SiC (space group P63mc), C on Si's site at the C core of the basal 90° Shockley partial, 4H polytype, Burgers vector 1/3⟨1-100⟩, line along ⟨11-20⟩, glide plane (0001), core structure: glide set, with the double-period reconstruction, one defect per 12.3 Å of line; DFT (r2SCAN); distance between carbon and its closest atom in the bulk, charge 0: 1.67 Å; q_Löwdin(C), bulk, defect charge 0: 0.11 e; relaxation volume in the bulk, charge state 0: -9.8 Å³